First-principles data

Formula  Space group  Method  Result
C₇H₄O₃S  P2₁/c  r2SCAN+rVV10  Bader partial charge averaged over C sites 0.34 e; Bader partial charge averaged over H sites 0.24 e; Bader partial charge averaged over O sites -1.20 e; Bader partial charge averaged over S sites 0.30 e
La-Y-Rh-Pd compound LaYRhPd  F-43m  r2SCAN  Bader partial charge averaged over La sites 1.35 e; Bader partial charge averaged over Y sites 1.63 e; Bader partial charge averaged over Rh sites -1.62 e; Bader partial charge averaged over Pd sites -1.36 e
BiMn2I8  C2/m  r2SCAN+U+rVV10  Bader partial charge averaged over Bi sites 1.19 e; Bader partial charge averaged over Mn sites 1.15 e; Bader partial charge averaged over I sites -0.44 e
lanthanum platinum boride (La₃Pt₇B₂)  R-3m  r2SCAN  Bader partial charge averaged over La sites 1.55 e; Bader partial charge averaged over Pt sites -0.74 e; Bader partial charge averaged over B sites 0.27 e
silver gallium vanadium oxide (AgGa₂VO₆)  C2/c  r2SCAN  Bader partial charge averaged over Ag sites 0.72 e; Bader partial charge averaged over Ga sites 2.00 e; Bader partial charge averaged over V sites 2.29 e; Bader partial charge averaged over O sites -1.17 e
V(CO₃)₂ (vanadium(IV) carbonate)  P2₁/c  r2SCAN+U  Bader partial charge averaged over V sites 2.31 e; Bader partial charge averaged over C sites 2.42 e; Bader partial charge averaged over O sites -1.19 e
C₃₀H₁₈N₄  P-1  r2SCAN+rVV10  Bader partial charge averaged over C sites 0.13 e; Bader partial charge averaged over H sites 0.06 e; Bader partial charge averaged over N sites -1.23 e
C₁₆H₁₅NO₄  P-1  r2SCAN+rVV10  Bader partial charge averaged over C sites 0.26 e; Bader partial charge averaged over H sites 0.13 e; Bader partial charge averaged over O sites -1.21 e; Bader partial charge averaged over N sites -1.34 e
La-Co-Ag compound La₆Co₃Ag  P2₁/m  r2SCAN  Bader partial charge averaged over La sites 0.98 e; Bader partial charge averaged over Co sites -1.54 e; Bader partial charge averaged over Ag sites -1.25 e
Mg5Pt2  Ibam  r2SCAN  Bader partial charge averaged over Mg sites 1.52 e; Bader partial charge averaged over Pt sites -3.79 e
RbFe(HPO3)2  P63mc  r2SCAN+U  Bader partial charge averaged over Rb sites 0.90 e; Bader partial charge averaged over Fe sites 2.08 e; Bader partial charge averaged over H sites -0.58 e; Bader partial charge averaged over P sites 3.68 e; Bader partial charge averaged over O sites -1.53 e
Ba3Cu4Ga2  C2/m  r2SCAN  Bader partial charge averaged over Ba sites 1.13 e; Bader partial charge averaged over Cu sites -0.61 e; Bader partial charge averaged over Ga sites -0.48 e
RbPdTeO6  P312  r2SCAN  Bader partial charge averaged over Rb sites 0.92 e; Bader partial charge averaged over Pd sites 1.62 e; Bader partial charge averaged over Te sites 3.35 e; Bader partial charge averaged over O sites -0.98 e
ordered SnSe₀.₂₅S₀.₇₅  Pmn2₁  r2SCAN+rVV10  Bader partial charge averaged over Sn sites 1.00 e; Bader partial charge averaged over Se sites -0.91 e; Bader partial charge averaged over S sites -1.03 e
titanium vanadium aluminum carbide (Ti₂VAlC)  P4/mmm  r2SCAN  Bader partial charge averaged over Ti sites 1.29 e; Bader partial charge averaged over V sites 0.77 e; Bader partial charge averaged over Al sites -1.04 e; Bader partial charge averaged over C sites -2.31 e
Cu3P2Se8  P-3m1  r2SCAN+rVV10  Bader partial charge averaged over Cu sites 0.60 e; Bader partial charge averaged over P sites 0.56 e; Bader partial charge averaged over Se sites -0.36 e